With r2SCAN, we obtain for interstitial-site O at the 86° asymmetric boundary joining (8 9̄ 1 5) and (4 3̄ 1̄ 1̄5) grain surfaces in Ru (hcp) (site ranked 74 of 143 from the most stable by a learned potential, 0.97 solute atoms per nm²) (remark: not checked against measurements) a segregation energy from its most stable site in bulk Ru (negative if bound) of -0.95 eV.